DFT results

barium oxide, (10-10) film, about 8 Å thick, with Ca for the outermost Ba; SCAN+rVV10; calculated smallest direct gap 2.081 eV
Mg4Au3Cu (R-3m), Ga substituting for Au (14-fold site), 1 in 12; r2SCAN+SOC; density of states within about 0.4 eV of the Fermi level 0.290 states/eV per atom
Hf7C3 (R-3m), neutral C vacancy (site 2 of 2), 30-atom cell; mTASK; density of states within about 0.4 eV of the Fermi level 0.503 states/eV per atom
Co1 Ge1 Sn1 (F-43m), In dopant on a Ge site, 1 in 8; DFT-r2SCAN; density of states within about 0.4 eV of the Fermi level 0.589 states/eV per atom
Mo3 S9 Se1 W2 (Cm), sheet, 2 layers; HISS+SOC; electron effective mass 0.34 m_e
Ge1 Na1 P1 (P6_3mc), (11-20) slab, 10.9 Å film; r2SCAN+rVV10; calculated band gap 0.53 eV
MnAl12 (Im-3), Cr substituting for Mn, 1 in 4; MACE-MPA-0 (machine-learned potential); substitution energy 0.39 eV
Ca2PdZn4Si3 (P-4m2), Sr substituting for Ca, 1 in 8; MACE-MPA-0 (machine-learned potential); substitution energy 0.04 eV
Ca2 Y1 Zn3 (P4/mmm), (110) slab, 5.0 Å film; DFT-HSE06; calculated band gap 0.00 eV
Ni2 Si2 Sr1 (I4/mmm); LDA (VWN); density of states within about 0.4 eV of the Fermi level 0.605 states/eV per atom
Ti5C4N (R-3m), B substituting for C (site 2 of 2), 1 in 16; DFT-PBEsol; density of states within about 0.4 eV of the Fermi level 0.217 states/eV per atom
Al1 O3 V1 (P2_1/m), (100) slab, 14.7 Å film; r2SCAN+D3(BJ) (remark: not the ground state); largest spin moment on one atom 1.692 μB